DFT results

Sb atom dissolved interstitially in amorphous Si3N4, for q = +2, averaged over cells with only the lowest-energy site of each counted by r2SCAN (remark: this method missed its lab check; a learned potential made the glass; the guest binds to a flaw of the glass in some cells) -> distance from Sb to its nearest atom 2.09 Å
interstitial Sb impurity in carbon-doped silicon oxide (SiCOH) with 2 CH3 per 3 Si, for q = -1, averaged over cells with only the lowest-energy site of each counted by r2SCAN (remark: this method missed its lab check; the glass is a bond-switching model) -> distance from Sb to its nearest atom 2.21 Å